{"compound": "Ta2NbFe8Ga", "space_group": "P3m1", "system": "neutral vacant tantalum site (VTa) (next to 12 Fe, 3 Ga and 1 Nb), supercell size: 36 atoms", "method": "GGA-PBEsol", "remark": "doubtful", "density of states within about 0.4 eV of the Fermi energy [states/eV per atom]": 1.187, "spin polarization around the Fermi energy [%]": -2.96, "largest atomic spin magnetic moment [μ_B]": 1.275}
{"compound": "KTaO3", "space_group": "Pm-3m", "system": "Zn substituting for Ta, 1 in 8", "experiment": "undoped KTaO3 (perovskite, Pm-3m): band gap = 3.6 eV", "method": "PBEsol0", "theoretical widest gap in the density of states around EF [eV]": 3.138, "theoretical E_LUMO − E_HOMO [eV]": 0.000}
{"compound": "Ba4PdSeI2", "space_group": "P2/m", "system": "neutral Se-on-I antisite (site 1 of 2), 32-atom cell", "method": "GGA-PBEsol", "density of states within about 0.4 eV of the Fermi energy [states/eV per atom]": 0.686}
{"compound": "chalcopyrite magnesium germanium diarsenide", "method": "LAK", "theoretical widest gap in the density of states around EF [eV]": 1.573, "theoretical E_LUMO − E_HOMO [eV]": 1.573}
{"compound": "CsKNa10As4", "space_group": "C2/m", "method": "r2SCAN0", "remark": "doubtful: it includes the strain energy of another functional's geometry", "energy relative to the composition-weighted average of CsNa5As2 and KNa5As2 in their Immm forms [meV atom⁻¹]": 2.863}
{"compound": "La4Ag3Cu (1 1 0)", "space_group": "P4/mmm", "system": "7.8 Å thick film", "method": "r²SCAN", "specific surface energy [J m-2]": 0.8}
{"compound": "Zr6FeAs2", "space_group": "P31m", "system": "Si substituting for As, 1 in 6", "method": "HSE", "energy of substitution [eV]": 1.1}
{"compound": "W2MoGe3Si3", "space_group": "Fmm2", "method": "r2SCAN+SOC", "density of states within about 0.4 eV of the Fermi energy [states/eV per atom]": 0.160}
{"compound": "Gd2Si2O7", "space_group": "P21/c", "system": "(010) surface, 16.5 Å film", "method": "MACE-MPA-0+D3(BJ) (machine-learned potential)", "specific surface energy [J m-2]": 1.3}
{"compound": "InAl4As4Sb", "space_group": "Imm2", "method": "EV93", "electron band mass [m_0]": 0.16}
{"compound": "Ti3Nb3GeSi2 (10-10)", "space_group": "P-62m", "system": "11.8 Å thick film", "method": "r²SCAN", "specific surface energy [J m-2]": 2.6}
{"compound": "Cd3ZnS2Te2", "space_group": "Pm", "system": "P substituting for S (next to 4 Cd), 1 in 8", "method": "r²SCAN", "energy of substitution [eV]": 2.2}
{"compound": "chromium gallium carbide MAX phase", "space_group": "P63/mmc", "system": "palladium-on-gallium substitution (PdGa), 1 of 8 replaced", "method": "GGA-PBEsol", "a [Å]": 2.820, "c-axis length [Å]": 12.54, "mean distance between the dopant and its 12 nearest neighbours [Å]": 2.747, "relative change in mean atomic volume [%]": 0.431}
{"compound": "Ba2H3I (11-20)", "space_group": "P-3m1", "system": "6.7 Å thick film", "method": "GGA-PBEsol", "E_vac − E_VBM [eV]": 3.7}
{"compound": "Hf2Pt3Se5Te5", "space_group": "P1", "method": "mTASK", "density of states within about 0.4 eV of the Fermi energy [states/eV per atom]": 0.238}
{"compound": "LiMnSb", "space_group": "P4/nmm", "system": "tin-on-antimony substitution (SnSb), 1 of 8 replaced", "method": "GGA-PBEsol", "energy of substitution [eV]": 1.0}
{"compound": "In3GaTe4 (11-20)", "space_group": "R-3m", "system": "8.6 Å thick film", "method": "HSE", "remark": "doubtful: it includes the strain energy of another functional's geometry", "specific surface energy [J m-2]": 0.2}
{"compound": "TiPt4Pd3Si8", "space_group": "Pm", "system": "Ga substituting for Pt (site 3 of 4), 1 in 8", "method": "GGA-PBEsol", "energy of substitution [eV]": 2.1}
{"compound": "PdBiTe", "space_group": "P213", "system": "neutral hydrogen interstitial defect (H_i), vs. pure elements, 24 atoms/cell", "method": "r²SCAN", "E_f [eV]": 0.6}
{"compound": "Y2AgZn4Al3", "space_group": "C222", "system": "magnesium-on-zinc substitution (MgZn) (site 2 of 3), 1 of 12 replaced", "method": "GGA-PBEsol", "remark": "doubtful", "density of states within about 0.4 eV of the Fermi energy [states/eV per atom]": 0.398}
{"compound": "nickel orthogermanate", "space_group": "Fd-3m", "experiment": "ordered moment = 2.2 μB (spinel, for Ni, neutron diffraction)", "method": "r2SCAN+rVV10", "largest atomic spin magnetic moment [μ_B]": 1.679}
{"compound": "Cs2PdAuO4", "space_group": "Amm2", "method": "BLYP", "density of states within about 0.2 eV of the Fermi energy [states/eV per atom]": 0.746}
{"compound": "BaNi2SnSb", "space_group": "P4/nmm", "method": "r²SCAN", "density of states within about 0.4 eV of the Fermi energy [states/eV per atom]": 0.666}
{"compound": "Al2Ge2O7", "space_group": "P21/m", "system": "neutral aluminum antisite on the germanium site (AlGe) (site 1 of 2), supercell size: 44 atoms", "method": "r²SCAN", "average displacement of first-nearest-neighbor atoms away from the defect site [Å]": -0.017, "maximum atomic displacement in the host lattice [Å]": 0.162}